Simulation summary

We ran RPBE//rev-vdW-DF2 on the MoSi2(10-11) surface reaction SiCl2* → SiCl* + Cl* (hexagonal crystal structure, Si-terminated slab) (remark: not checked against measurements) and found that its ΔE_rxn (species adsorbed separately) is -0.35 eV.

We ran RPBE//rev-vdW-DF2 on Al(N(CH3)2) dissociation to Al + N(CH3)2 (all species adsorbed on W(110)) (remark: this method puts whole depositions too far uphill) and found that its ΔE_rxn (species adsorbed separately) is -0.03 eV.

When the reaction MoI2* + H* → MoI* + HI* on Si-terminated Mo3Si(110) is calculated with rev-vdW-DF2 (remark: this method puts whole depositions too far uphill), the ΔE_rxn (species adsorbed separately) is 1.46 eV.

We ran rev-vdW-DF2//r²SCAN+rVV10 on the reaction [C3H7Cl2Si]* + HfCp(NMe2)3 → NMe2* + [C3H7Cl2Si]Hf(C5H5)(NMe2)2* (HfCp(NMe2)3 = (cyclopentadienyl)tris(dimethylamido)hafnium) at a full inhibitor layer of trichloro(propyl)silane (bound by Si(nPr)Cl3 → SiC3H7Cl2* + Cl*; 2.0 per nm²) on bare (111) face of copper (cell footprint 1.48 nm²) (remark: not checked against measurements; a product has no bond to the surface, and might desorb; other bonds change too) and found that its ΔE_rxn (separated reactants → adsorbed products) is -0.44 eV.

We ran r²SCAN+rVV10 on the reaction [C2H3O2]* + MoO2Br2 → Br* + [C2H3O2]MoO2Br at a full inhibitor layer of acetic acid (bound by AcOH + NH2* → C2H3O2* + NH3; 4.3 per nm²) on amorphous Si3N4 film surface with NH2 and NH site densities of 4.3 and 4.3 nm⁻², respectively (cell footprint 1.16 nm²) (remark: not checked against measurements; its edge-sharing tetrahedra may be unusually reactive; one patch of a glass that a learned potential made; the separated products may be too high; the slab has a lower form) and found that its ΔE, separated reactants → separated products is 0.59 eV.

We ran rev-vdW-DF2 on the reaction Ru(C2H5)* → Ru(CH3CH)* + H* on Ru(10-15) (remark: this method puts whole depositions too far uphill) and found that its ΔE_rxn (species adsorbed separately) is -0.27 eV.

When CH2CO* dissociation into CH2* and CO* on Ir(111) is calculated with r²SCAN+rVV10//rev-vdW-DF2 (remark: not checked against measurements), the ΔE_rxn (species adsorbed separately) is -0.82 eV.

We ran rev-vdW-DF2 on AlH(CH3)2Cl* → AlH(CH3)2* + Cl* on Al/Ni-terminated NiAl(110) (remark: this method puts whole depositions too far uphill) and found that its ΔE_rxn (species adsorbed separately) is -0.42 eV.